DFT results

Calculations on a neutral O vacancy in CoPdO3 (space group R-3) (40-atom cell, from the pure elements) with r²SCAN yield a defect formation energy of 1.9 eV.

With WC, we obtain for Ge1 O4 V1 (space group No. 109) a largest spin moment on one atom of 0.960 μB.

Calculations on Na1 O3 Ta1 (space group No. 161) with r²SCAN yield a mean electronic relative permittivity of 4.609, a long-wavelength refractive index (mean over directions) of 2.147 and a birefringence (extraordinary less ordinary index) of -0.004.

With r2SCAN+rVV10, we obtain for Cr substituting for Mn in stannite-type CuMn2InSe4 (space group I-42m) (1 in 8) a net spin moment of the cell of 1 μB and a largest spin moment on one atom of 4.340 μB.

Calculations on ordered Mg0.25Zn0.75WO4 (space group No. 3) with r²SCAN yield a lattice constant a of 6.756 Å, a lattice constant b of 5.714 Å and a lattice constant c of 6.816 Å.

With r²SCAN, we obtain for V3Al (space group Pm-3n) a density of states within about 0.4 eV of the Fermi level of 1.204 states/eV per atom, a spin polarisation near the Fermi level of -14.04 % and a largest spin moment on one atom of 0.461 μB.

Calculations on Al4 Ni3 Pt1 (space group No. 139) with r²SCAN yield a lattice constant a of 4.103 Å and a lattice constant c of 11.84 Å.

With HSE12, we obtain for Ta3 Ti1 V8 (space group No. 156) a density of states within about 0.4 eV of the Fermi level of 0.907 states/eV per atom.

Calculations on Ag1 Mg1 Sc4 Zn2(11-20) surface (space group No. 166) (4.8 Å film) with MACE-MPA-0 (machine-learned potential) yield a surface energy of 1.1 J/m².

Calculations on a neutral O interstitial in SiO2 (space group Cmc21) (24-atom cell, O-rich) with LAK (remark: doubtful: it includes the strain energy of another functional's geometry) yield a defect formation energy of 1.9 eV.

Calculations on Ag on the Ni site in Ni1 V1 (space group No. 129) (1 in 16) with r²SCAN yield a lattice constant a of 2.961 Å, a lattice constant c of 5.479 Å, a mean distance from the doped site to its 14 nearest neighbours of 2.711 Å and a change in volume per atom of 1.832 %.

Calculations on Se2 V1 (space group No. 194) with LDA yield a density of states within about 0.4 eV of the Fermi level of 0.688 states/eV per atom, a spin polarisation near the Fermi level of -5.62 % and a largest spin moment on one atom of 0.608 μB.

Calculations on Sr2Ca2Bi2S (space group Fmmm) with GGA-PBEsol (remark: doubtful) yield a mean electron mass of 0.23 electron masses.

With r2SCAN+SOC, we obtain for P on the Ge site (next to 2 Ge and 2 Si) in Ge4 Si5 Sn3 (space group No. 6) (1 in 8) (remark: doubtful: it includes the strain energy of another functional's geometry) a substitution energy of 0.5 eV.

With SOGGA, we obtain for ordered Hf0.25Zr0.125Ti0.625N (space group No. 160) a density of states within about 0.4 eV of the Fermi level of 0.386 states/eV per atom.

Calculations on PdAu2Sn4 (space group C2/m) with vdW-DF3-opt1 (remark: doubtful: it includes the strain energy of another functional's geometry) yield an energy of formation of -0.3 eV per atom.

With HSE, we obtain for Li1 O2 Ta1(11-20) surface (space group No. 194) (7.2 Å film) a calculated band gap of 0.6 eV.

Calculations on Fe13 Ga3 (space group No. 38) with r²SCAN yield a lattice constant a of 8.190 Å, a lattice constant b of 5.689 Å, a lattice constant c of 8.298 Å, a density of 8.032 g/cm³, a mean distance to the nearest neighbour of 2.472 Å and a mean distance from Ga to its 14 nearest neighbours of 2.685 Å.

With GGA-PBEsol, we obtain for the (110) surface of La3AuS6 (space group P-1) (3.6 Å film) a surface energy of 0.6 J/m².

Calculations on a neutral Ga vacancy (site 1 of 3) in Co1 Ga3 Y4 (space group No. 25) (32-atom cell) with LDA yield a density of states within about 0.4 eV of the Fermi level of 0.974 states/eV per atom.

With HSE, we obtain for Sn substituting for In (site 2 of 2) in Y9In3N2 (space group P-3m1) (1 in 6) a substitution energy of -0.3 eV.

With SOGGA, we obtain for FeCoNi10 (space group C2/m) a density of states within about 0.4 eV of the Fermi level of 1.218 states/eV per atom, a spin polarisation near the Fermi level of -65.82 % and a largest spin moment on one atom of 2.812 μB.

With r2SCAN+D3(BJ)-ATM, we obtain for Se substituting for Pd in kotulskite (PdTe) (space group P63/mmc) (1 in 16) a substitution energy of 1.8 eV.

Calculations on a neutral Pb vacancy in Cd1 Pb2 Se4 Sn1 (space group No. 166) (32-atom cell, from the pure elements) with PET-OMAD-S (machine-learned potential) yield a defect formation energy of 1.3 eV.

Calculations on As2 Au1 La1 Zn1(11-20) surface (space group No. 156) (8.6 Å film) with vdW-DF3-opt1 yield a calculated band gap of 0.6 eV.

Calculations on the (100) surface of UOS (space group P4/nmm) (3.7 Å film) with PBEsol+SOC (remark: doubtful: differences from other cells or methods may come from unequal k-meshes, smearings or other settings) yield a density of states within about 0.2 eV of the Fermi level of 1.703 states/eV per atom, a largest spin moment on one atom of 1.620 μB and a largest orbital moment on one atom, in size of 2.253 μB.

With r²SCAN, we obtain for the (100) surface of NaCdPS4 (space group I-4) (12.8 Å film) a calculated band gap of 3.0 eV.

With r²SCAN, we obtain for B2 Co1 Ni3 (space group No. 42) a lattice constant a of 4.177 Å, a lattice constant b of 7.038 Å and a lattice constant c of 6.975 Å.

Calculations on a two-dimensional structure of Cl1 S1 Sc1 (space group No. 59) (2 layers) with GW (G0W0@r2SCAN) yield a calculated band gap of 4.2 eV.

With GGA-PBEsol, we obtain for a neutral Al vacancy in Al2 Nb1 Pd9 (space group No. 123) (48-atom cell) a density of states within about 0.4 eV of the Fermi level of 0.594 states/eV per atom.

With HSE, we obtain for C1 Si2(110) surface (space group No. 141) (6.9 Å film) a calculated band gap of 0.0 eV.

With r²SCAN, we obtain for Rb2PoCl6 (space group I4/m) a lattice constant a of 7.277 Å and a lattice constant c of 10.68 Å.